Calculated properties

Formula & Symmetry & System & observed & Theory & Remark & Result \\
\hline
tetragonal NbFeGe & P4/nmm & - & - & r2SCAN meta-GGA & - & shear modulus 78 GPa; Young's modulus 205 GPa \\
1T-VS2 & P-3m1 & (0001) surface & - & r2SCAN+D4 & - & surface energy 0.17 J/m2 \\
trigonal MgZnScAlS₅ & P3m1 & - & - & HSE06 hybrid DFT & - & computed least direct gap 1.87 eV \\
tetragonal cobalt(II) orthosilicate & I4̄2d & - & Co2SiO4 (Pnma): density = 4.63 g/cm³ & r2SCAN meta-GGA & - & density 4.39 g/cm³; energy above competing phases 59 meV/atom; cohesive energy 5.56 eV/atom \\
monoclinic Rb₂SrBeH₆ & P2₁ & - & - & r2SCAN meta-GGA & - & volume 16.3 Å³/atom \\
hexagonal iron(III) oxyfluoride & P6₃/mmc & - & - & r2SCAN+U & - & bulk modulus 150 GPa \\
Cr2Zn & P-3m1 & (21-30) surface & - & r2SCAN meta-GGA & - & work function 4.43 eV \\
monoclinic Sr₆(O₂)₇ & P2₁/m & - & - & r2SCAN meta-GGA & - & largest atomic moment 0.30 μB; magnetisation 0.04 T; size of the spin polarisation at Fermi level 95 %; lead of parallel spins over the best other order -26 meV per magnetic atom \\
orthorhombic Ni₃GaP₃ & Imm2 & - & - & r2SCAN+rVV10 & - & density 5.29 g/cm³; energy above competing phases 194 meV/atom; cohesive energy 4.38 eV/atom; states at Fermi level 0.58 per eV per atom \\
tetragonal ScFe & I4/mcm & double counting: fixed, bands: pbesol, kelvin: 600 & - & PBEsol+DMFT at 600 K with a fixed double counting & - & magnetic ions' share of the states at the poorer edge of the gap by DMFT, taken as 0 if there is no gap or a wide band sets it 0.00 % \\
trigonal NiCoMnMo₄B₇N₇SeS₇Cl₆ & P3 & - & - & HSE06 hybrid DFT & - & computed least direct gap 1.31 eV \\
tetragonal Y₃MoN₅ & P4/nmm & - & - & r2SCAN meta-GGA & - & formation energy -1.45 eV/atom \\
orthorhombic FeNiSi & Pnma & - & - & r2SCAN meta-GGA & - & density 7.10 g/cm³; energy above competing phases 113 meV/atom; cohesive energy 4.94 eV/atom; states at Fermi level 0.49 per eV per atom \\
MnSc2N3 & C2/m & - & - & r2SCAN meta-GGA & - & largest atomic moment 3.24 μB; magnetisation 0.00 T; lead of parallel spins over the best other order -114 meV per magnetic atom \\
NbPTe3Se & P2 & - & - & r2SCAN+rVV10 & - & density 6.25 g/cm³; energy above competing phases 74 meV/atom; cohesive energy 3.80 eV/atom; states at Fermi level 0.24 per eV per atom \\
monoclinic NFO & C2/m & - & - & LDA+U, by the generalised Bloch theorem & - & gain of a spin spiral over the lowest collinear order, by the generalised Bloch theorem 9.6 meV per magnetic atom; period of the spin spiral, by the generalised Bloch theorem 21 Å \\
(010) orthorhombic In₁₂P₁₀S₃ surface & Cmc2₁ & - & - & r2SCAN+rVV10 & - & surface energy 0.68 J/m2 \\
tetragonal TiFe₄Ga₈ & I4/mmm & - & - & r2SCAN meta-GGA & - & formation energy -0.13 eV/atom \\
Mn2CoNi2 & C2/m & - & - & r2SCAN meta-GGA & - & density 8.10 g/cm³; energy above competing phases 126 meV/atom; cohesive energy 4.21 eV/atom; states at Fermi level 0.62 per eV per atom \\
hexagonal V₃AlC₂ & P6₃/mmc & - & - & r2SCAN meta-GGA & - & density 5.18 g/cm³; energy above competing phases 5 meV/atom; cohesive energy 6.07 eV/atom; states at Fermi level 0.49 per eV per atom \\
perovskite CaTcO₃ & - & - & - & SCAN & - & net magnetic moment 0.00 μB/atom \\
monoclinic Lu₄Cu₄Mn₃FeSc₄O₂₀ & Pm & - & - & r2SCAN+U & - & shear modulus 49 GPa; Young's modulus 134 GPa \\
Ta2Bi2O & P1 & - & - & r2SCAN+rVV10 & - & formation energy -0.78 eV/atom \\
Mn2CuAl3 & P4/mmm & - & - & r2SCAN meta-GGA & - & density 5.21 g/cm³; energy above competing phases 2 meV/atom; cohesive energy 3.82 eV/atom; states at Fermi level 0.36 per eV per atom \\
orthorhombic InSbO₃ & Pna2₁ & - & - & r2SCAN+rVV10 & - & net magnetic moment 0.00 μB/atom \\
monoclinic magnesium scandium sulfide & C2/m & ISPIN = 1 & - & r2SCAN+rVV10 & - & density 2.83 g/cm³; cohesive energy 5.28 eV/atom \\
Ba3SrAl2Os2O12 & Pn-3m & (210) surface & - & r2SCAN meta-GGA & perhaps lowered by a distortion & surface energy 1.47 J/m2 \\
triclinic ZrSe₄ & P1̄ & - & - & r2SCAN+rVV10 & - & density 5.45 g/cm³; energy above competing phases 20 meV/atom; cohesive energy 4.33 eV/atom \\
hexagonal Ti₄Fe₂AlC₅ & P6₃/mmc & - & - & r2SCAN meta-GGA & - & bulk modulus 213 GPa \\
monoclinic magnesium metaborate & C2/c & - & - & the RPA on formation and cohesion (on r2SCAN's orbitals) & - & formation energy by the RPA -2.79 eV per atom; cohesive energy by the RPA 5.99 eV per atom \\
hexagonal LuMgFe₈B₂ & P6/mmm & - & - & r2SCAN meta-GGA & - & volume 12.6 Å³/atom \\
monoclinic LaPd₆Si₃ & P2₁/m & - & - & r2SCAN meta-GGA & - & density 8.77 g/cm³; energy above competing phases 18 meV/atom; cohesive energy 5.05 eV/atom; states at Fermi level 0.42 per eV per atom \\